copper vanadium fluoride CuVF₆ [P1̄, #2], transition: Curie by HSE06 fit to orders, Monte Carlo => Curie temperature by the fit to orders in HSE06 17 K
cadmium thiochromite thiospinel by HSE06 fit to orders, Monte Carlo => Curie temperature by the fit to orders in HSE06 134 K; vs measured: Curie temperature = 84.5 K (spinel, single crystal)
lithium nickel fluoride Li₂Ni₃F₈ [P4₃32, #212], couplings: orders-hse06, transition: Curie, tesla: 5 by HSE06 fit to orders, Monte Carlo => Curie temperature by the fit to orders in HSE06 4 K